Simulation summary

When a pair made of F incorporated on the O sublattice and N incorporated on the O sublattice in m-HfO₂ (charge -1, spin 1/2, on the O site with 4 Hf at a mean 2.20 Å and the O site with 3 Hf at a mean 2.08 Å, about C1 symmetry, nucleus: N with 4 Hf at 2.11 to 2.19 Å, part of the defect, 4.56 Å from the atom with the most spin) is calculated with r2SCAN on HSE06 geometries, the quadrupolar coupling constant C_Q for nitrogen-14 is 0.44 MHz and the atomic spin population (Voronoi partitioning) is 0.001 electrons.
When Ge on Si's site next to a vacancy of N in beta-Si3N4 (P63/m) (charge -2, spin 1/2, on the N site with 3 Si at a mean 1.74 Å, about Cs symmetry, nucleus: N with 2 Si at 1.66 to 1.67 Å and 1 Ge at 2.15 Å, 2.15 Å from the atom with the most spin, mean of 2 alike) is calculated with r2SCAN on HSE06 geometries, the quadrupolar coupling constant C_Q for nitrogen-14 is -1.66 MHz and the atomic spin population (Voronoi partitioning) is 0.094 electrons.
When a missing Si atom in sinoite (Si₂N₂O) (charge -3, spin 1/2, about C1 symmetry, nucleus: N with 2 Si at 1.63 to 1.64 Å, 2.77 Å from the atom with the most spin) is calculated with r2SCAN on HSE06 geometries, the quadrupolar coupling constant C_Q for nitrogen-14 is -1.28 MHz and the atomic spin population (Voronoi partitioning) is 0.203 electrons.
We ran r2SCAN on HSE06 geometries on Fe incorporated on the Ga sublattice in wurtzite GaN (P6₃mc, #186) (charge 0, spin 5/2, about C3v symmetry, nucleus: N with 3 Ga at 1.95 Å and 1 Fe at 1.97 Å, 1.97 Å from the atom with the most spin) and found that its quadrupolar coupling constant C_Q for nitrogen-14 is -0.74 MHz and its atomic spin population (Voronoi partitioning) is 0.184 electrons.
We ran r2SCAN on HSE06 geometries on Ge on N's site in wurtzite AlN (P63mc) (charge 0, spin 1/2, about C1 symmetry, nucleus: N with 4 Al at 1.88 to 1.91 Å, 3.14 Å from the atom with the most spin, mean of 2 alike) and found that its quadrupolar coupling constant C_Q for nitrogen-14 is 0.32 MHz and its atomic spin population (Voronoi partitioning) is 0.073 electrons.
When a pair made of N incorporated on the O sublattice and the H interstitial in tetragonal GeO₂ (charge +1, spin 1/2, about Cs symmetry, nucleus: N with 3 Ge at 1.90 to 1.95 Å, part of the defect and with the most spin) is calculated with r2SCAN on HSE06 geometries, the quadrupolar coupling constant C_Q for nitrogen-14 is 3.44 MHz and the atomic spin population (Voronoi partitioning) is 0.871 electrons.
When a pair made of N incorporated on the C sublattice and the F interstitial in 4H-SiC (P6₃mc, #186) (4H polytype, charge +1, spin 1/2, on the quasi-cubic site of C, about Cs symmetry, nucleus: N with 3 Si at 1.79 to 1.91 Å and 1 F at 1.95 Å, part of the defect and with the most spin) is calculated with r2SCAN on HSE06 geometries (remark: this charge is never the stable one), the quadrupolar coupling constant C_Q for nitrogen-14 is 2.39 MHz and the atomic spin population (Voronoi partitioning) is 0.613 electrons.
When C on Si's site next to N on O's site in alpha-quartz SiO2 (P3221) (charge 0, spin 1/2, about C1 symmetry, nucleus: N with 1 C at 1.43 Å and 1 Si at 1.74 Å, part of the defect and with the most spin) is calculated with r2SCAN on HSE06 geometries, the quadrupolar coupling constant C_Q for nitrogen-14 is -5.63 MHz and the atomic spin population (Voronoi partitioning) is 0.846 electrons.
We ran r2SCAN on HSE06 geometries on a vacancy of B in h-BN (P63/mmc) (at the measured lattice, charge -2, spin 1/2, about Cs symmetry, nucleus: N with 3 B at 1.43 to 1.61 Å, part of the defect, 2.97 Å from the atom with the most spin) and found that its quadrupolar coupling constant C_Q for nitrogen-14 is -2.96 MHz and its atomic spin population (Voronoi partitioning) is 0.000 electrons.
When a pair made of N incorporated on the O sublattice and the H interstitial in m-ZrO₂ (charge -1, spin 1/2, on the O site with 3 Zr at a mean 2.09 Å, about C1 symmetry, nucleus: N with 1 H at 1.03 Å and 3 Zr at 2.11 to 2.20 Å, part of the defect, 2.17 Å from the atom with the most spin) is calculated with r2SCAN on HSE06 geometries (remark: this charge is never the stable one), the quadrupolar coupling constant C_Q for nitrogen-14 is 2.78 MHz and the atomic spin population (Voronoi partitioning) is 0.004 electrons.
When a pair made of N incorporated on the O sublattice and N incorporated on the O sublattice in corundum (Al₂O₃) (charge +1, spin 1/2, about C1 symmetry, nucleus: N with 1 N at 1.42 Å and 3 Al at 1.86 to 2.01 Å, part of the defect, 1.42 Å from the atom with the most spin) is calculated with r2SCAN on HSE06 geometries (remark: the sign means little, as η is near 1), the quadrupolar coupling constant C_Q for nitrogen-14 is -5.13 MHz.
We ran r2SCAN on HSE06 geometries on N incorporated on the O sublattice in wurtzite ZnO (P6₃mc, #186) (charge 0, spin 1/2, about Cs symmetry, nucleus: N with 4 Zn at 1.96 to 2.01 Å, part of the defect and with the most spin) (remark: its structure isn't quite that of the measured centre) and found that its quadrupolar coupling constant C_Q for nitrogen-14 is 4.68 MHz and its atomic spin population (Voronoi partitioning) is 0.602 electrons.
When Ge on Si's site next to interstitial N in diamond cubic Si (Fd-3m) (charge 0, spin 1/2, about Cs symmetry, nucleus: N with 3 Si at 1.73 to 1.77 Å, part of the defect, 1.73 Å from the atom with the most spin) is calculated with PBEsol on HSE06 geometries, the quadrupolar coupling constant C_Q for nitrogen-14 is -2.20 MHz and the atomic spin population (Voronoi partitioning) is 0.013 electrons.